Computed values

When a Hf atom (in C11H13Hf; bonded to 11 C, and to O of the surface) of the adsorbed product of the step O-H* + HfCp2Me2 → O-Hf(C5H5)2Me* + CH4 on surface-hydroxylated m-HfO₂(-111) (2.3 OH_t and 2.3 OH_br per nm²) (adsorption density 0.76 nm⁻²) is calculated with HSE06 ΔSCF on r2SCAN+rVV10 geometries (remark: not checked against measurements; the product may have lower forms; less sure for a transition metal in a compound), the core-level Hf 4f7/2 binding-energy shift (relative to Hf bonded to 12 C in gaseous HfCp2Me2) is -0.24 eV.